First-principles data

S substituting for N (site 1 of 4) in TiNbW4N6 [Pmm2] (1 in 12) was studied in HSE03+SOC, where its density of states within about 0.4 eV of the Fermi energy equals 0.372 states/eV per atom. Mg₆IrBi₂ [P31m] was studied in PBEsol, where its density of states within about 0.4 eV of the Fermi energy equals 0.368 states/eV per atom.